{"formula": "La2Pd2Te", "sg": "P4/mbm", "case": "(100) face, 11.7 Å film", "xc": "DFT (r2SCAN)", "remark": "doubtful: it includes the strain energy of another functional's geometry", "γ_surf [J/m²]": 1.01}
{"formula": "PtPdSi4", "sg": "R-3m", "case": "(11-20) face, 6.1 Å film", "xc": "MS-B86bl", "remark": "doubtful: it includes the strain energy of another functional's geometry", "γ_surf [J/m²]": 1.06}
{"formula": "RuNi2Cu", "sg": "R3m", "case": "(11-20) face, 6.4 Å film", "xc": "GAM", "remark": "doubtful: it includes the strain energy of another functional's geometry", "γ_surf [J/m²]": 2.18}
{"formula": "MgLaPd2", "sg": "R-3m", "case": "(11-20) surface, 9.0 Å film", "xc": "r²SCAN+rVV10", "remark": "doubtful: it includes the strain energy of another functional's geometry", "γ_surf [J/m²]": 1.29}
{"formula": "MoCr", "sg": "Fd-3m", "case": "(111) surface, 13.8 Å film", "xc": "DFT (PBEsol)", "γ_surf [J/m²]": 3.37}
{"formula": "Y3Pd2Sn3", "sg": "P-62m", "case": "(10-10) face, 19.6 Å film", "xc": "MACE-MPA-0 (machine-learned potential)", "γ_surf [J/m²]": 1.22}
{"formula": "ZrS2", "sg": "Fd-3m", "case": "(001) face, 5.1 Å film", "xc": "MACE-MPA-0+D3(BJ) (machine-learned potential)", "γ_surf [J/m²]": 0.66}
{"formula": "La2Cu2O5", "sg": "Pbam", "case": "(010) face, 5.2 Å film", "xc": "DFT (r2SCAN)", "γ_surf [J/m²]": 0.72}
{"formula": "Mg3PdAu", "sg": "Cmcm", "case": "(110) face, 9.0 Å film", "xc": "PET-OMat-S (machine-learned potential)", "γ_surf [J/m²]": 0.94}
{"formula": "FeCo5Ga4", "sg": "P4/mmm", "case": "(110) face, 6.0 Å film", "xc": "DFT (r2SCAN)", "remark": "doubtful", "γ_surf [J/m²]": 1.79}
{"formula": "BaMgY2O5", "sg": "Immm", "case": "(100) face, 7.5 Å film", "xc": "HSE12", "remark": "doubtful: it includes the strain energy of another functional's geometry", "γ_surf [J/m²]": 1.22}
{"formula": "tetragonal TlS", "sg": "I4/mcm", "case": "(100) surface, 7.7 Å film", "xc": "DFT-LDA", "remark": "doubtful: it includes the strain energy of another functional's geometry", "γ_surf [J/m²]": 0.30}
{"formula": "ordered Sr0.5Ca2.5Zn2", "sg": "P4/mmm", "case": "(110) face, 10.4 Å film", "xc": "BEEF-vdW", "remark": "doubtful: it includes the strain energy of another functional's geometry", "γ_surf [J/m²]": 0.58}
{"formula": "Ga2AlN2P", "sg": "Imm2", "case": "(100) face, 10.2 Å film", "xc": "PBEsol+D3(BJ)", "remark": "doubtful: it includes the strain energy of another functional's geometry", "γ_surf [J/m²]": 1.59}
{"formula": "PtNi6", "sg": "R-3m", "case": "(11-20) face, 5.1 Å film", "xc": "DFT (PBEsol)", "γ_surf [J/m²]": 2.48}
{"formula": "Ta2Mn", "sg": "I4/mmm", "case": "(001) face, 9.7 Å film", "xc": "r²SCAN+rVV10", "γ_surf [J/m²]": 3.66}